With optB88-vdW, we obtain for Hf2TaC3 (space group C2/m) (remark: doubtful: it includes the strain energy of another functional's geometry) an energy relative to the C2/m ordering with 50% unlike pairs of -1.778 meV per atom.
With TPSS, we obtain for Ta2Nb4C3 (space group Cm) (remark: doubtful: it includes the strain energy of another functional's geometry) an energy relative to the C2/m ordering with 50% unlike pairs of -0.723 meV per atom.
With r2SCAN, we obtain for AlSc2N3 (space group C2/m) an energy relative to the C2/m ordering with 50% unlike pairs of -49.83 meV per atom.
With PBE, we obtain for Sc2InN3 (space group C2/m) (ordering with C2/m symmetry, 44% of pairs unlike) an energy relative to the C2/m ordering with 50% unlike pairs of -5.279 meV per atom.
Calculations on YSc2N3 (space group C2/m) (C2/m order with 44% unlike pairs) with HSE06 (remark: doubtful: it includes the strain energy of another functional's geometry) yield an energy relative to the C2/m ordering with 50% unlike pairs of -7.774 meV per atom.
With SevenNet-0 (machine-learned potential), we obtain for Ti2NbN3 (space group C2/m) (ordering with C2/m symmetry, 44% of pairs unlike) an energy relative to the C2/m ordering with 50% unlike pairs of -4.407 meV per atom.
With LDA, we obtain for Mg2ZnO3 (space group C2/m) (remark: doubtful: it includes the strain energy of another functional's geometry) an energy relative to the C2/m ordering with 50% unlike pairs of 5.548 meV per atom.